Simulation summary

## zincite (zinc oxide), complex of a fluorine atom occupying an oxygen lattice site and a sulfur atom occupying an oxygen lattice site, charge +1, atom: Zn with 2 O at 1.91 Å, 1 F at 2.17 Å and 1 S at 2.22 Å, 2.2 Å from the defect
PBEsol ΔSCF on r2SCAN geometries results
remark: such values missed their lab check, which had only other elements
Zn 2p core-level shift relative to the perfect crystal: 1.02 eV